According to rev-vdW-DF2, the reaction BOC(CH3)(CHC(CH3)(O))* → acac* + B* on Ru(10-15) (acac: acetylacetonate) (remark: not checked against measurements) has a reaction energy (each species adsorbed separately) of 0.06 eV.
According to HSE06-D3(BJ)//r²SCAN+rVV10, the reaction O-[C3H9Si]* + RuCp2 → O-Ru(C5H5)* + [C3H9Si]C5H5 (RuCp2 = bis(cyclopentadienyl)ruthenium) at a full inhibitor layer of (dimethylamino)trimethylsilane (bound by SiMe3(NMe2) + H* → SiC3H9* + C2H7N; 2.8 per nm²), less one molecule per cell, on amorphous SiO2 surface with an OH density of 4.1 nm⁻² (1.45 nm² supercell) (remark: not checked against measurements; one patch of a glass that a learned potential made; the slab has a lower form) has a reaction energy (from the separated reactants to the adsorbed products) of 2.33 eV and a reaction energy (from the separated reactants to the separated products) of 3.31 eV.
According to rev-vdW-DF2, the reaction CH2CCCHCHCHCC* → CH2CCCHCHCH* + C2* on Al/Ir-terminated IrAl(110) (remark: not checked against measurements) has a reaction energy (each species adsorbed separately) of 0.19 eV.
At the RPBE//r²SCAN+rVV10 level, the reaction SiMe3(OMe) → SiMe3* + OMe* (SiMe3(OMe) = methoxytrimethylsilane) on bare (100) face of TiN (1.16 nm² supercell) (remark: not checked against measurements; the path is probably at a poor site) shows a reaction energy (from the separated reactants to the adsorbed products) of 1.23 eV.
According to optB88-vdW//rev-vdW-DF2, the reaction BH3* → BH2* + H* on Mo(110) precovered with 1.7 (CH3)3CN per nm² (1.75 nm² cell) (remark: not checked against measurements) has a reaction energy (each species adsorbed separately) of -0.26 eV.
According to ωB97M-V//r²SCAN+rVV10, the reaction Ru(PhEt)(Et-chd) → Ru(PhEt)* + Et-chd (Ru(PhEt)(Et-chd) = (1-ethyl-1,4-cyclohexadiene)(ethylbenzene)ruthenium) at a full inhibitor layer of acetic acid (bound by AcOH + NH2* → C2H3O2* + NH3; 4.3 per nm²) on amorphous Si3N4 with surface densities of 4.3 NH2 and 4.3 NH per nm² (1.16 nm² supercell) (remark: not checked against measurements; a spectator ligand has slipped on or left its metal; its edge-sharing tetrahedra may be unusually reactive; one patch of a glass that a learned potential made; the separated products may be too high; the slab has a lower form) has a reaction energy (from the separated reactants to the separated products) of 1.95 eV.
At the optB88-vdW//rev-vdW-DF2 level, the reaction Mo(HN(CH3)2)(N(CH3)2)N* → Mo(N(CH3)2)N* + HN(CH3)2* on Mo/N-terminated β-Mo2N(001) (remark: this method puts whole depositions too far uphill) shows a reaction energy (each species adsorbed separately) of -0.12 eV.
According to rev-vdW-DF2, the reaction TiBr3* → TiBr2* + Br* on Si-terminated C49-TiSi2(021) (axes a < c < b) (remark: this method puts whole depositions too far uphill; the surface itself rearranges) has a reaction energy (each species adsorbed separately) of -0.20 eV.